First-principles data

SrNiO$_{3}$ (strontium nickelate) (P6$_{3}$mc, no. 186) by DFT-HSE06 => computed minimum vertical band gap 3.377 eV
ordered Mg$_{0.25}$Hg$_{0.75}$Te (P$\bar{4}$3m, no. 215) by GW (G₀W₀@r²SCAN) (remark: doubtful: differences from other cells or methods may come from unequal k-meshes, smearings or other settings) => computed minimum vertical band gap 0.631 eV
ordered In$_{0.4}$Ga$_{0.6}$Sb (R3m, no. 160) by DFT-HSE06 => computed minimum vertical band gap 0.180 eV [lab value: In0.4Ga0.6Sb (alloy, F-43m): band gap = 0.4 eV (polycrystal, 300 K, electrical and optical)]
CdSiN$_{2}$ (I$\bar{4}$2d, no. 122) by DFT-HSE06 => computed minimum vertical band gap 3.630 eV
ordered Ga$_{0.4}$Sc$_{0.6}$N (C2/m, no. 12) by DFT-HSE06 => computed minimum vertical band gap 2.447 eV
CsRbThGeS$_{4}$ (P2/m, no. 10) by DFT-HSE06 => computed minimum vertical band gap 2.730 eV
Li$_{2}$CsCl$_{3}$ (Immm, no. 71), on the lattice of Li2TlCl3 by DFT-HSE06 => computed minimum vertical band gap 6.912 eV
RbTlPdF3Br (Pm), -1% biaxial strain in the (001) plane by evGW0@r²SCAN => computed minimum vertical band gap 4.598 eV
ordered Sn$_{0.5}$Ge$_{2.5}$N$_{4}$ (F$\bar{4}$3m, no. 216) by HISS => computed minimum vertical band gap 3.987 eV
LiTiNO (P$\bar{6}$m2, no. 187) by MS2 => computed minimum vertical band gap 0.939 eV
ZnIn$_{2}$S$_{2}$Se$_{2}$ (P1, no. 1), at 8 GPa by SCAN0 => computed minimum vertical band gap 3.188 eV
AlS (aluminum monosulfide) (R$\bar{3}$m, no. 166) by N12-SX => computed minimum vertical band gap 3.244 eV